DFT results

At the DFT-HSE06 level, a P vacancy near the interface of pseudomorphic In0.5Ga0.5P on GaAs(001) (0.7 Å into the In0.5Ga0.5P from interface 1, at a site bonded to 3 Ga + 1 In) (remark: one site in one model) shows a total spin magnetic moment (q = -2) of 1 μ_B, a shortest interatomic distance across the vacant site, Ga-In, for charge state q = -2 of 2.75 Å and a largest local magnetic moment by Hirshfeld analysis, on Ga, charge state -2 of 0.28 μ_B.